DFT results

crystal	space group	system	functional	result
NiAu4	No. 139	-	MS0	density of states within about 0.2 eV of the Fermi level 0.603 states/eV per atom
AuNb8	No. 139	+2% biaxial strain in the (001) plane, other dimensions held	PBEsol	density of states within about 0.2 eV of the Fermi level 0.905 states/eV per atom; energy relative to the unstrained cell 17.85 meV/atom; mean in-plane stress, positive in tension 7.753 GPa